Calculated properties

Q: What does r²SCAN give for manganese palladium platinum arsenide (MnPd4PtAs) (P4/mmm)?
A: The net magnetization is 0.65 μB/atom.

Task: estimate the r²SCAN shifted to the HSE06 gap result for pure-silica zeolite A (SiO2).
Answer: direct optical absorption onset E_onset at 10 μm⁻¹ 9.47 eV, direct-transition absorption coefficient α(589 nm) 0.00 per μm and η_max of an ideal 0.5 μm thick solar cell (direct transitions only) 0.0 %

Task: estimate the r²SCAN result for ScCo4Au (F-43m).
Answer: average volume per atom 13.3 A^3/atom

Q: What does r²SCAN give for Hf12ZrN7 (R-3)?
A: The electronic density of states N(EF) with SO coupling is 0.60 per eV per atom and the binding energy per atom relative to free atoms (SOC included) is 6.90 eV/atom.